DFT results

| Formula | Space group | Functional | Result |
|---|---|---|---|
| BaZnCl4 | Pbcn | r2SCAN+rVV10 | rms displacement along one axis at 0 K (Ba) 0.044 Å; rms displacement along one axis at 0 K (Zn) 0.052 Å; rms displacement along one axis at 0 K (Cl) 0.066 Å |
| MgBeSi2P4 | I-4 | r2SCAN | rms displacement along one axis at 0 K (Mg) 0.057 Å; rms displacement along one axis at 0 K (Be) 0.070 Å; rms displacement along one axis at 0 K (Si) 0.048 Å; rms displacement along one axis at 0 K (P) 0.048 Å |
| CuGeAsSe | R3m | r2SCAN | rms displacement along one axis at 0 K (Cu) 0.050 Å; rms displacement along one axis at 0 K (Ge) 0.042 Å; rms displacement along one axis at 0 K (As) 0.041 Å; rms displacement along one axis at 0 K (Se) 0.042 Å |
| Cs2NaVF6 | C2/m | r2SCAN+U | rms displacement along one axis at 0 K (Cs) 0.046 Å; rms displacement along one axis at 0 K (Na) 0.063 Å; rms displacement along one axis at 0 K (V) 0.042 Å; rms displacement along one axis at 0 K (F) 0.070 Å |
| Pt3Ga7 | Im-3m | r2SCAN | rms displacement along one axis at 0 K (Pt) 0.030 Å; rms displacement along one axis at 0 K (Ga) 0.045 Å |
| ordered Ba0.25Sr0.75F2 | Pm-3m | r2SCAN | rms displacement along one axis at 0 K (Ba) 0.036 Å; rms displacement along one axis at 0 K (Sr) 0.040 Å; rms displacement along one axis at 0 K (F) 0.064 Å |
| K2SO4 | Pnma | r2SCAN | rms displacement along one axis at 0 K (K) 0.062 Å; rms displacement along one axis at 0 K (S) 0.047 Å; rms displacement along one axis at 0 K (O) 0.072 Å |
| Ni3PtO2(BO3)2 | C2/m | r2SCAN+U | rms displacement along one axis at 0 K (Ni) 0.038 Å; rms displacement along one axis at 0 K (Pt) 0.024 Å; rms displacement along one axis at 0 K (B) 0.050 Å; rms displacement along one axis at 0 K (O) 0.051 Å |
| Y2S3 | Pnma | r2SCAN | rms displacement along one axis at 0 K (Y) 0.039 Å; rms displacement along one axis at 0 K (S) 0.050 Å |
| CaVP2O7 | P-1 | r2SCAN+U | rms displacement along one axis at 0 K (Ca) 0.052 Å; rms displacement along one axis at 0 K (V) 0.041 Å; rms displacement along one axis at 0 K (P) 0.040 Å; rms displacement along one axis at 0 K (O) 0.057 Å |
| tetragonal CsAgCl2 | - | r2SCAN+rVV10 | rms displacement along one axis at 0 K (Cs) 0.052 Å; rms displacement along one axis at 0 K (Ag) 0.054 Å; rms displacement along one axis at 0 K (Cl) 0.070 Å |
| SrLa2Se4 | Fd-3m | r2SCAN+rVV10 | rms displacement along one axis at 0 K (Sr) 0.048 Å; rms displacement along one axis at 0 K (La) 0.041 Å; rms displacement along one axis at 0 K (Se) 0.048 Å |
| LiErP4O12 | C2/c | r2SCAN | rms displacement along one axis at 0 K (Li) 0.084 Å; rms displacement along one axis at 0 K (Er) 0.032 Å; rms displacement along one axis at 0 K (P) 0.041 Å; rms displacement along one axis at 0 K (O) 0.059 Å |
| cobalt(II) orthosilicate | Fd-3m | r2SCAN+U | rms displacement along one axis at 0 K (Co) 0.039 Å; rms displacement along one axis at 0 K (Si) 0.039 Å; rms displacement along one axis at 0 K (O) 0.051 Å |
| HfAu3 | Pmmn | r2SCAN | rms displacement along one axis at 0 K (Hf) 0.032 Å; rms displacement along one axis at 0 K (Au) 0.033 Å |
| AgPN2 | I-42d | r2SCAN | rms displacement along one axis at 0 K (Ag) 0.041 Å; rms displacement along one axis at 0 K (P) 0.037 Å; rms displacement along one axis at 0 K (N) 0.051 Å |